Calculated properties

Compound	Symmetry	Method	Wavelength of the reflectance dip [nm]	Reflectivity at the dip [%]
orthorhombic SnPt2Sc	Cmcm	r²SCAN	440	43
monoclinic NbTiTe4	P2/m	r2SCAN+rVV10	600	32
tetragonal CuPtRhTa	I-4m2	r²SCAN	580	50
tetragonal AuRh2Cr	P4/mmm	r²SCAN	410	62
rhombohedral Au3Ir3RhLa8	R-3m	r²SCAN	440	38
orthorhombic In4IrNiSr2	Amm2	r²SCAN	480	44
orthorhombic AlLa2Ge3	Pmm2	r²SCAN	410	43
monoclinic Y6C2NTe3	C2/m	r²SCAN	440	26
hexagonal InMn4C2As	P-6m2	r²SCAN	690	50
monoclinic Zn3Cu4Sc2	C2/m	r²SCAN	440	38
tetragonal Al2USi	P4/mmm	r²SCAN	420	50
tetragonal SnZr2Hf	P4/mmm	r²SCAN	580	45
tetragonal PtZrSr	P4/nmm	r²SCAN	480	26
orthorhombic Ir3TiMg2	Cmmm	r²SCAN	510	48
trigonal Be8OsMo3	P3m1	r²SCAN	490	55
Sr3MgGa	Cmcm	r²SCAN	560	52
tetragonal VScGe	P4/nmm	r²SCAN	490	50
orthorhombic PtMgBa	Pnma	r²SCAN	460	34
orthorhombic Y3Ge2Se	Immm	r²SCAN	490	30
monoclinic Sc2YCaS4	P2/m	r²SCAN	430	4
cubic AgCu4Yb	F-43m	r²SCAN	510	50
orthorhombic Sn2Al2GaRhSc3	Amm2	r²SCAN	570	45
Sc3RuGa3Si2	P-62m	r²SCAN	600	46
Sc4ZrNi	P4/mmm	r²SCAN	420	43